* hexagonal ruthenium (#194), random substitution of ruthenium by manganese, concentration of 3.1 per 100 lattice sites, magnetic moments initialized parallel, no lattice vibrations, isotropic average: PBEsol + Kubo-Greenwood (remark: the extrapolation to zero broadening is over 20% unsure; may be somewhat high, as the method gives the perfect crystal a resistivity too; functionals differ widely on it) spin-up residual resistivity (spin parallel to the initial moments) 1.4 μΩ cm, spin-down residual resistivity (spin antiparallel to the initial moments) 2.4 μΩ cm
* cubic molybdenum (#229), random substitution of molybdenum by chromium, concentration of 25.0 per 100 lattice sites, magnetic moments initialized parallel, no lattice vibrations, isotropic average: LDA + Kubo-Greenwood on PBEsol geometries (remark: functionals differ widely on it; from only two cells) spin-up residual resistivity (spin parallel to the initial moments) 7.1 μΩ cm, spin-down residual resistivity (spin antiparallel to the initial moments) 7.1 μΩ cm